Calculated properties

| Formula | Space group | System | Functional | Remark | Result |
|---|---|---|---|---|---|
| WTi2VS8 | No. 35 | +3.6% (001) biaxial strain | PET-MAD-S 1.6 (machine-learned potential) | - | strain energy per atom 26.17 meV atom⁻¹; mean in-plane normal stress in the tension-positive convention 5.912 GPa |
| MgZn2O3 | No. 146 | +2.4% (0001) biaxial strain | rigid-ion Morse (force field) | - | strain energy per atom 5.319 meV atom⁻¹; mean in-plane normal stress in the tension-positive convention 2.412 GPa |
| Ge2SiN4 | No. 11 | (001) plane strained biaxially by +3%, remaining dimensions unchanged | LDA | doubtful | strain energy per atom 30.37 meV atom⁻¹ |
| T2-MgAl2C2 | - | (11-20) plane strained biaxially by -2.4%, remaining dimensions unchanged | PET-OMat-S (machine-learned potential) | - | strain energy per atom 14.25 meV atom⁻¹; mean in-plane normal stress in the tension-positive convention -8.676 GPa |
| ordered Zr0.5Ti0.5O2 | No. 51 | -3% (001) biaxial strain | r²SCAN | - | strain energy per atom 20.39 meV atom⁻¹; mean in-plane normal stress in the tension-positive convention -8.418 GPa |
| Mg6SiSnGe | No. 44 | +2.4% (010) biaxial strain | GGA-PBE | - | strain energy per atom 7.841 meV atom⁻¹; mean in-plane normal stress in the tension-positive convention 2.311 GPa |
| ordered Cd0.5Zn0.5Te | No. 115 | -1.5% strain applied along the [100] axis | GGA-PBE | - | strain energy per atom 0.653 meV atom⁻¹; longitudinal stress in uniaxial tension (+) or compression (−) -0.631 GPa |
| Ge2Si3C5 | P3m1 | +1.5% biaxial strain in the (0001) plane | PET-OMat-S (machine-learned potential) | - | strain energy per atom 7.899 meV atom⁻¹; mean in-plane normal stress in the tension-positive convention 7.202 GPa |
| cubic LaTiO3 | No. 221 | -2.4% (001) biaxial strain | GGA-PBEsol | doubtful | strain energy per atom 16.76 meV atom⁻¹ |
| MgAgAs-type LuAuSn | - | -0.8% strain applied along the [001] axis | PET-OMAD-S (machine-learned potential) | - | strain energy per atom 0.490 meV atom⁻¹; longitudinal stress in uniaxial tension (+) or compression (−) -0.817 GPa |
| NaSnN | No. 186 | -3% strain applied along the [0001] axis | GGA-PBEsol | - | strain energy per atom 4.620 meV atom⁻¹; longitudinal stress in uniaxial tension (+) or compression (−) -2.779 GPa |
| Hf2TiNb2N5 | No. 71 | +0.75% (010) biaxial strain | MACE-MPA-0 (machine-learned potential) | - | strain energy per atom 1.845 meV atom⁻¹; mean in-plane normal stress in the tension-positive convention 3.485 GPa |
| LaAgSTe | No. 14 | +0.8% (010) biaxial strain | MACE-MPA-0 (machine-learned potential) | - | strain energy per atom 0.846 meV atom⁻¹; mean in-plane normal stress in the tension-positive convention 0.644 GPa |
| Ti4PtNi3Si4 | Pm | -2.4% biaxial strain in the (001) plane | r²SCAN | - | strain energy per atom 18.14 meV atom⁻¹; mean in-plane normal stress in the tension-positive convention -9.313 GPa |
| FeWSn2 | No. 4 | (010) plane strained biaxially by +2.4%, remaining dimensions unchanged | GGA-PBE | doubtful | strain energy per atom 15.27 meV atom⁻¹ |
| InAl2N3 | No. 8 | +3% (010) biaxial strain | GGA-PBEsol | - | strain energy per atom 23.01 meV atom⁻¹; mean in-plane normal stress in the tension-positive convention 10.15 GPa |